Formula, Space group, System, Method, Remark, Result
orthorhombic RhSi, #62, "free-standing wire, 0.75 nm across and running along [010],, 10 atoms per unit cell, composition Rh5Si5", r2SCAN, "magnetic here, unlike the bulk, perhaps spuriously; functionals differ widely on its moments; its moments gain little, and may vanish with more k-points", largest local magnetic moment on any atom 0.20 μ_B; minimum local magnetic moment (negative if antiparallel to the largest) -0.02 μ_B; summed site magnetic moments Σm_i per 10-atom cell 0.34 μ_B
bare α-Al2O3(0001), -, "Cl atom (bonded to Ta; Cl-Ta 2.44 Å) of intact adsorbed TaCl5, coverage 0.73 per nm²", PBEsol ΔSCF on r²SCAN+rVV10 geometries, "its lab check passed, but had no case like this", binding energy Eb of the chlorine 2p3/2 level with respect to the vacuum level of the surface without adsorbates (calibrated to one measured line) 202.94 eV
cubic SrRu4Sb12, #204, cell and coordinates from the r²SCAN meta-GGA, r2SCAN, -, "ρ₀ × λ, isotropic constant electron mean free path 53.4 ×10⁻¹⁶ Ω m²"
ligand-exchange pathway from Hf(CH3O)4 + AlH3 to HfH(CH3O)3 + AlH2(CH3O) in the gas phase, -, -, ωB97M-V//ωB97X-D3(BJ), not checked against measurements, H(products) − H(reactants) at 298 K 19.6 kJ mol⁻¹; ΔGr at 1 bar and 100 °C 8.8 kJ mol⁻¹; ΔGr at 1 bar and 200 °C 4.4 kJ mol⁻¹; ΔGr at 1 bar and 300 °C -0.3 kJ mol⁻¹; ΔGr at 1 bar and 400 °C -5.2 kJ mol⁻¹
CoAl(110) slab with one B atom substituted at the Co site 2.1 Å below its Al/Co-terminated surface, -, off-site relaxation of B, rev-vdW-DF2, this method missed its lab check on pure metals, "substitution energy ΔE_sub (B source: BH3 gas minus 3/2 H2, Co sink: bulk ferromagnetic Co) 0.63 eV"
H-terminated Si(001)-(2×1) except at the reaction site, -, "reaction PH2C(CH3)3(g) → PHC(CH3)3* + H* (dissociative adsorption) at neighbouring atoms of two dimers in one row (bare Si and bare Si), surface supercell of 2.36 nm²", r²SCAN+rVV10, this method missed its lab check on barriers, activation energy from the adsorbed state 0.18 eV; relative energy of the transition state (zero = separated reactants) -1.35 eV; reverse barrier 1.34 eV
amorphous SiO2 containing one OH for every six silicon atoms (simulated as Si36O75H6), -, "reaction Si-OH + HCl → Si-Cl + H2O of one molecule with one Si-OH bond, at one 1.62 Å bond picked as typical, with the attacked Si bonded to 4 O, and the leaving O to 1 H and 1 Si at an angle of 115° to the bond, in the product", r²SCAN+rVV10, the glass is a bond-switching model, partial charge of the attacked silicon from Bader analysis 3.21 e; Bader charge of the chlorine from the molecule -0.75 e
tetragonal CuAl2, #140, "iodine trapped by the copper vacancy, 3 Cu and 10 Al around I, one Al hop giving V_Al + Al_Cu, vacancy E_f included, relative to I in I2(g) and removed Cu in its elemental phase", r²SCAN+rVV10 on rescaled r²SCAN geometries, not checked against measurements, solution energy E_sol excluding zero-point energy 3.37 eV; dissolution energy with r2SCAN zero-point correction 3.39 eV